Task: estimate the rVV10 result for a sheet of GeS (P3m1) (1 layer).
Answer: cleavage energy 0.39 J m⁻²

Q: What does HSE06+D3 give for a sheet of SbAsTe3 (C2/m, No. 12) (1 layer)?
A: The cleavage energy is 0.30 J m⁻².